formula & system & method & remark & result \\
\hline
bare Al(111) & O atom (in H2O; bonded to 2 H, and to Al of the surface) of reacted H2O2 (split into H2O (on Al) and O (on Al)), coverage 0.91 per nm² & PBEsol ΔSCF on r2SCAN+rVV10 geometries & its lab check passed, but had no case like this; other products may be lower & BE(O 1s) relative to the Fermi edge with single-line experimental calibration 534.55 eV \\
C-face 4H-SiC(0001̄) with 1 ML of H in on-top sites & O atom (in HO2; bonded to H and O) of reacted O2 (turned into HO2 (with H from the slab, on C)), adsorbed at a surface density of 1.02 × 10¹⁴ per cm² & HSE06 ΔSCF on r2SCAN+rVV10 geometries & other products may be lower; less sure, as electrons probably drifted into a level that the hole pulls down & binding energy Eb of the oxygen 1s level with respect to the vacuum level of the surface without adsorbates (calibrated to one measured line) 536.27 eV \\
fluorinated (001)-oriented m-HfO₂ slab with 7.6 bridge-bonded F atoms per nm² & surface O atom (bonded to 2 Hf, and to Hf of the adsorbate; 0.2 Å below the adsorbate-free surface's top heavy atom) beside intact adsorbed Hf(NMe2)4, adsorbed at a surface density of 0.95 × 10¹⁴ per cm² & r2SCAN ΔSCF on r2SCAN+rVV10 geometries & its lab check passed, but had no case like this; one of several forms of this termination; the surface is metastable, as it has a lower form & binding energy Eb of the oxygen 1s level with respect to the vacuum level of the surface without adsorbates (calibrated to one measured line) 536.18 eV; oxygen 1s core-electron binding energy shift (ΔCEBE) from the same level in the substrate -0.26 eV; initial-state O 1s chemical shift referenced to the substrate signal -0.36 eV; relaxation contribution to the O 1s chemical shift with respect to the substrate peak 0.10 eV \\
(101)-oriented α-cristobalite SiO₂ with a single-silanol surface concentration of 4.9 × 10¹⁴ cm⁻² & O atom (in C4H13N2O3Si; bonded to H and O; accepting an H bond from O, donating an H bond to O) of the adsorbed product of the step O-SiH(NMe2)2* + O3 → O-SiH(NMe2)(NMeCH2-OOOH)* (earlier: SiH(NMe2)3 binds at O-H and loses NMe2 as HNMe2), adsorbed at a surface density of 0.61 × 10¹⁴ per cm² & r2SCAN ΔSCF on r2SCAN+rVV10 geometries & its lab check passed, but had no case like this; the product may have lower forms; less sure, as electrons probably drifted into a level that the hole pulls down & binding energy Eb of the oxygen 1s level with respect to the vacuum level of the surface without adsorbates (calibrated to one measured line) 539.39 eV; oxygen 1s core-electron binding energy shift (ΔCEBE) from the same level in the substrate 1.42 eV; relaxation contribution to the O 1s chemical shift with respect to the substrate peak -0.36 eV \\